Calculated properties

## hydroxylated monoclinic HfO2(001), with 7.6 bridging OH per nm², band of the O-H stretch of weakly hydrogen-bonded OH bonded to two Hf (one mode per cell) at the reacting site before the step O-H* + O-MoO2Cl* → (O)2MoO2* + HCl (earlier: MoO2Cl2 binds at O-H and loses Cl as HCl), 1.1 nm² cell
r2SCAN+rVV10 results
average length of the bonds undergoing the stretching vibration: 0.965 Å
Cartesian spring constant between the bonded atoms along the internuclear axis: 47.5 eV/Å²
H···Cl hydrogen-bond length: 2.48 Å

## a-In-Ga-O (cation ratio In:Ga = 1:5), O atom (bonded to 3 Ga; 3.26 Å from the defect) at an O vacancy with two H 4.2 and 7.2 Å away (charge +2; as one H on metal and a hydroxyl; the missing O was bonded to 3 Ga; the metals nearest to the vacant site are Ga at 1.9 Å, Ga at 2.2 Å, Ga at 2.3 Å, Ga at 3.0 Å and Ga at 3.0 Å)
r2SCAN results
remark: such values missed their lab check; a learned potential made the glass
¹⁷O C_Q: 5.27 MHz
asymmetry parameter η of the electric field gradient tensor: 0.50

## wurtzite AlN (P63mc), Ir on Al's site, charge -2, spin 1, about C3v symmetry, nucleus: Ir with 4 N at 2.03 to 2.25 Å, part of the defect and with the most spin
HSE06 results
remark: transition-metal guests' couplings missed their lab check; the orbital term is left out, and may be large; the isotropic part lacks core polarization; in a test radical the isotropic part was over 25% off the all-electron value
anisotropic ¹⁹³Ir hyperfine constant b (A∥ = a + 2b): -4.57 MHz

## amorphous Zr2Al2O7, reaction Al-O + H2 → Al-H + H-O of one molecule with one Al-O bond, at one 1.73 Å bond picked as typical, with the attacked Al bonded to 4 O, and the leaving O to 2 Al and 1 Zr at angles of 117° and 130° to the bond
PBE0-D3(BJ) on r2SCAN+rVV10 geometries results
remark: the same calculation in r2SCAN+rVV10 missed its lab check on reaction energies; a learned potential made the glass; the search is unsure in glasses with a metal; the attacked bond doesn't fully break
ΔE_rxn (vs. free molecule + empty glass, negative = favourable): 1.04 eV

## TiSi2 (Fddd), randomly placed Re atoms on Ti sites, 2.9 per 100 lattice sites, or 9% of the Ti sites
LDA on PBEsol geometries results
electronic density of states at the Fermi energy, N(EF): 0.27 states/(eV atom)

## freestanding (010)-oriented film of θ-phase Al2O3 (C2/m, 10 cation layers thick), 6 adsorbed H2O per face per 64 Å² surface unit cell, indices based on a 11.8 × 2.9 × 5.6 Å unit cell
r2SCAN+rVV10 results
remark: not checked against measurements
avg. cation Bader charge, cation layer no. 1 from surface, avg. of both faces: 2.50 e
avg. cation Bader charge, cation layer no. 2 from surface, avg. of both faces: 2.51 e
avg. cation Bader charge, cation layer no. 3 from surface, avg. of both faces: 2.50 e
avg. cation Bader charge, cation layer no. 4 from surface, avg. of both faces: 2.50 e
avg. cation Bader charge, cation layer no. 5 from surface, avg. of both faces: 2.50 e

## Ge-I, N(Ge)–In(Ge) center, at the measured lattice, charge -1, spin 1/2, about C3v symmetry, nucleus: Ge with 4 Ge at 2.45 to 2.46 Å, 9.72 Å from the atom with the most spin, mean of 3 alike
r2SCAN on HSE06 geometries results
remark: the cell is far too small for this state; sensitive to the k-mesh
spin-up minus spin-down electron count in the atom's Voronoi cell: 0.004 electrons

## ZrHfO4 (Pc, No. 7), W(Hf), polar orthorhombic phase, Hf and Zr in alternate (001) planes, charge -1, spin 3/2, about C1 symmetry, nucleus: Zr with 7 O at 2.05 to 2.29 Å, 3.42 Å from the atom with the most spin
PBEsol on HSE06 geometries results
remark: hardly checked against measurements for such a metal; the isotropic part lacks core polarization
anisotropic component (A∥ − A_iso)/2 of the ⁹¹Zr hyperfine tensor: -0.31 MHz

## alpha-quartz SiO2 (P3221), F on O's site next to Hf on Si's site, net spin 0 μB at charge +1 and 1 μB at charge 0, in a metastable form at charge +1
r2SCAN results
remark: it has rearranged away from the named sites; one charge is never the lowest (negative U); one vibration describes it poorly; such values missed their lab check
SHR in charge state +1, from the geometry of charge state 0: 100
1D effective phonon energy ħΩ, charge +1, +1/0 CCD: 33 meV
1D effective phonon energy ħΩ, charge 0, +1/0 CCD: 30 meV
FWHM at 0 K of the luminescence from hole capture by a centre of charge 0: 0.67 eV

## 2H-MoS2, Ti(Mo)–F(S) center, 2H polytype, at the measured lattice, charge -1, atom: F with 1 Ti at 2.17 Å, 2 Mo at 2.20 Å and 1 S at 2.77 Å, part of the defect
PBEsol ΔSCF on r2SCAN geometries results
remark: such values missed their lab check, which had only other elements
F 1s BE shift referenced to the fluorine-on-sulfur defect with charge -1: 1.55 eV

## the reaction H2O* + O* → 2 OH* on Ru/Si-terminated CsCl-type RuSi(110) precovered with 14.4 Si per nm², 0.97 nm² cell
RPBE//rev-vdW-DF2 results
remark: the surface itself rearranges
Ea relative to separately adsorbed reactants: 0.62 eV

## a-In–Ga–Zn–O with cation ratio In:Ga:Zn = 2:1:3, O atom (bonded to 3 In and 1 Zn at 2.01 to 2.25 Å), quenched structure 4, no defects
r2SCAN with semicore states results
remark: such values missed their lab check; a learned potential made the glass
¹⁷O C_Q: -2.99 MHz

## hydroxylated monoclinic ZrO2 (001) facet with 7.5 μ-OH groups per nm², C atom (in C2H3O2; bonded to 2 O and C) of reacted acetic acid (split into C2H3O2 (on Zr) and H (on O)), θ = 0.93 nm⁻²
r2SCAN ΔSCF on r2SCAN+rVV10 geometries results
remark: not checked against measurements; other products may be lower
C 1s chemical shift in the initial-state approximation, referenced to carbon bonded to 2 O and one C in the free AcOH molecule: -0.03 eV

## Al (Fm-3m, No. 225), S–vacancy complex, equilibrated vacancies, P_H2S = P_H2 = 1 bar, provided no compound phase forms
r2SCAN results
remark: not checked against measurements
log₁₀ solubility of S (S/host atomic ratio) at 100 °C: -14.1
log₁₀ solubility of S (S/host atomic ratio) at 400 °C: -8.2
log₁₀ solubility of S (S/host atomic ratio) at 800 °C: -5.3

## C (Fd-3m), Cd on C's site, net spin 3 μB at charge +1 and 2 μB at charge 0
DD-r2SCAN results
remark: such values missed their lab check
reorganisation energy λ for q = +1, starting at the q = 0 equilibrium geometry: 0.13 eV
SHR in charge state +1, from the geometry of charge state 0: 2.2
1D effective phonon energy ħΩ, charge +1, +1/0 CCD: 59 meV
reorganisation energy λ for q = 0, starting at the q = +1 equilibrium geometry: 0.13 eV
SHR in charge state 0, from the geometry of charge state +1: 2.2
1D effective phonon energy ħΩ, charge 0, +1/0 CCD: 60 meV

## Rh (Fm-3m, No. 225), Cu_Rh-O_i pair, periodic simulation cell of 108 sites
RPBE on rescaled r2SCAN geometries results
remark: not checked against measurements; only an order of magnitude, with no vibrational entropy
log₁₀ K_pair at 100 °C (dilute-limit equilibrium ratio of pair concentration to the product of isolated-solute concentrations, all per host atom): 4.6
log₁₀ K_pair at 400 °C (dilute-limit equilibrium ratio of pair concentration to the product of isolated-solute concentrations, all per host atom): 2.8

## β-Ga2O3 (C2/m, No. 12), v(Ga)–Ca(Ga) center, 4-fold O-coordinated Ga site (mean distance 1.84 Å) and 4-fold O-coordinated Ga site (mean distance 1.84 Å), total magnetic moment 3 μB for q = +3 and 4 μB for q = +2
r2SCAN results
remark: it has rearranged away from the named sites; the same atoms are lower as another defect; the spin is unsure; one charge is never the lowest (negative U); one charge would lose its carrier to a band
mass-weighted lattice relaxation ΔQ between the +3 and +2 charge states: 4.13 amu^½ Å
maximum displacement of any atom between the q = +3 and q = +2 geometries: 0.65 Å

## Al4Sb3As (P-43m, No. 215), K(i), alloy with ordered site occupancies
r2SCAN+rVV10 results
Q_Bader(K), q = +1: 0.60 e

## amorphous Al2O3/amorphous InGaZnO4 heterostructure, Zn atom (bonded to 3 O at 1.91 to 2.11 Å and 1 S at 2.27 Å; bonded to the added S; 1.7 Å into the amorphous InGaZnO4 from the interface) at an O vacancy with added S (charge 0; 2.6 Å into the amorphous InGaZnO4 from the interface) in a stack
HSE06 results
remark: one small model of the interface
IAO atomic charge of zinc in the electronic ground state: 1.48 e

## pristine Co(0001), C atom (bonded to H and 2 C, and to 3 Co of the surface) of intact adsorbed Pt(MeCp)Me3, θ = 1.19 nm⁻²
PBEsol ΔSCF on r2SCAN+rVV10 geometries results
remark: its lab check passed, but had no case like this; at best metastable, as a reacted form is lower
C 1s core-level binding energy (CLBE, Fermi-level reference, aligned to one measured peak): 285.36 eV

## reaction Cu(cod)* → Cu(cyclo[CCH2CH2CHCHCH2CH2CH])* + H* on Al/Cu-terminated θ-CuAl2(101), cod: 1,5-cyclooctadiene
optB88-vdW//rev-vdW-DF2 results
remark: this method puts whole depositions too far uphill
ΔE_rxn (species adsorbed separately): 0.08 eV

## zinc-blende GaAs, v(Ga)–Si(As) center, most stable configuration of each charge state
HSE06 results
remark: the pair may not be bound
ε(-2/-3) − E_VBM at ΔV/V = -1.5% (hydrostatic): 1.159 eV
ε(-2/-3) − E_VBM at ΔV/V = +1.5% (hydrostatic): 1.150 eV
defect level E(-2/-3) − Ev in the most stable orientation, uniaxially stressed along [110] to -1% strain: 1.119 eV
defect level E(-2/-3) − Ev in the most stable orientation, uniaxially stressed along [110] to +1% strain: 1.132 eV

## SiH2I2 on Co/Si-terminated CoSi(100) with 3.4 preadsorbed CH2CHCH2 per nm², surface cell area 1.17 nm²
r2SCAN+rVV10//rev-vdW-DF2 results
remark: the same calculation in rev-vdW-DF2 missed its lab check on clean surfaces; the layer rearranges into a higher form than its reference, and a lower one may exist; it may split as it lands; the slab's lower magnetic state isn't used
adsorption energy E_ads (negative = bound): -1.82 eV

## ZnO(0001) (wurtzite, hydroxylated, 5.6 bridging OH/nm²), N atom (bonded to 3 H, and to Zn of the surface; donating 2 H bonds to O) of intact adsorbed NH3, θ = 0.92 nm⁻²
r2SCAN ΔSCF on r2SCAN+rVV10 geometries results
remark: the slab has an unscreened polarization field; the slab's own field lowers the top's lines by roughly 0.2 eV against the substrate's; a bond of the surface opens
N 1s BE (vs. E_vac of the adsorbate-free surface, one-point calibration to experiment): 402.69 eV

## the reaction PtO(Cp)* → PtO* + (Cp)* on Pt(111)
harmonic transition-state theory on RPBE//rev-vdW-DF2 results
remark: an adsorbate's ring lies on the surface, and has nearly left its metal
lg(k_fwd/s⁻¹) at 200 °C: 5.8
lg(k_fwd/s⁻¹) at 300 °C: 7.2
lg(k_fwd/s⁻¹) at 400 °C: 8.1

## β-Si3N4, O(i)–Hf(Si) center, most stable configuration of each charge state
r2SCAN results
remark: not checked against measurements
P_min (q = 0), lowest principal value of the elastic dipole tensor Pij (P > 0 for expansion): 16.5 eV
intermediate eigenvalue of the elastic dipole tensor in charge state 0 (positive for lattice expansion): 22.5 eV
largest principal value of the elastic dipole tensor in charge state 0 (positive for lattice expansion): 29.2 eV

## Ni(CH2CHCH2)2 adsorbed on Ni-terminated δ-Ni2Si(100) (axes b < a < c)
detailed balance with unit sticking on optB88-vdW//rev-vdW-DF2 results
remark: the same calculation in rev-vdW-DF2 missed its lab check on binding energies
desorption rate constant at 200 °C, log10(k/s⁻¹): -12.8
desorption rate constant at 300 °C, log10(k/s⁻¹): -7.4
desorption rate constant at 400 °C, log10(k/s⁻¹): -3.7

## clean In2O3(111) slab with the bixbyite structure, reaction InCl3* + PMe3(g) → InCl3(PMe3)* at a top In atom (originally bonded to 5 O), 1.78 nm² surface cell
r2SCAN+rVV10 results
remark: not checked against measurements; a state may be metastable; the last uptake includes an O atom's return to its site
ΔE_rxn for the ligand-uptake step: -1.12 eV

## Si0.5Ge0.5(100)-(2×1), with one Cl on each dimer atom, etch step (*Ge)(*Si)(*SiCl)GeCl + Cl(g) → (*Si)(*SiCl)GeCl2 + *Ge• (Cl• breaking the Ge-Ge back bond), at a site where one Ge atom starts bonded to Cl at 2.16, Si at 2.41, Si at 2.47, Ge at 2.44 Å, 1.22 nm² cell
RPBE//r2SCAN+rVV10 results
remark: r2SCAN+rVV10 missed its lab check on barriers; a structure isn't fully relaxed; its electronic state is in doubt; one random arrangement of the alloy; other bonds change too; semilocal DFT tends to lower or remove radicals' barriers; the saddle may be that of another motion
Ea (relative to an intermediate): 0.37 eV
reverse barrier from an intermediate: 1.04 eV
overall activation barrier (maximum energy increase from any state to a subsequent one): 0.37 eV

## gaseous Sb(N(CH3)2)2(C2H5)
ωB97X-D3(BJ) results
dipole moment μ: 0.64 D

## one Si atom on free-standing pristine monolayer 1H-WSe2, where it lands
r2SCAN+rVV10 results
calculated E_gap(Γ) for a sheet supercell of 81 atoms: 1.07 eV

## zinc-blende InP, P(In)–C(P) center, charge 0, spin 1/2, about Cs symmetry, nucleus: In with 1 C at 2.32 Å and 3 P at 2.58 to 2.61 Å, 5.98 Å from the atom with the most spin
HSE06 results
remark: the isotropic part lacks core polarization
A_iso(¹¹⁵In): 321 MHz
anisotropic ¹¹⁵In hyperfine interaction constant b (A∥ = a + 2b): 8.45 MHz